orthorhombic HfO₂ (Pca2₁, No. 29), La_{Hf}–Mg_{Hf}, charge 0, spin 1/2, about C1 symmetry, nucleus: O with 2 Hf at 2.03 Å and 1 La at 2.37 Å, 2.54 Å from the atom with the most spin | PBEsol on HSE06 geometries (remark: the electron may be partly the host's own) | a_iso(¹⁷O): -9.42 MHz | ¹⁷O dipolar hyperfine coupling T (A∥ = a_iso + 2T): -19.5 MHz | Voronoi spin population of the atom: 0.125 electrons
m-ZrO₂, Cl_{O}–Sr_{Zr}, charge -2, spin 1/2, on the O site with 3 Zr at a mean 2.09 Å, about C1 symmetry, nucleus: O with 4 Zr at 2.11 to 2.40 Å, 2.14 Å from the atom with the most spin | r2SCAN on HSE06 geometries (remark: in a test radical the isotropic part was over 25% off the all-electron value) | a_iso(¹⁷O): -1.70 MHz | ¹⁷O dipolar hyperfine coupling T (A∥ = a_iso + 2T): -5.46 MHz